Computed values

We ran HISS+SOC on U2S3OCl4 (R3m, No. 160) (remark: doubtful: it includes the strain energy of another functional's geometry) and found that its energy of mixing ΔE_mix (reference states: UO2Cl2 and US2Cl2, both in space group R-3m) is 9.876 meV per atom. When USOCl2 (R3m, No. 160) is calculated with HSE06+D3(BJ) (remark: doubtful: the cell and its end members may not have kept one structure), the energy of mixing ΔE_mix (reference states: UO2Cl2 and US2Cl2, both in space group R-3m) is 21.17 meV per atom.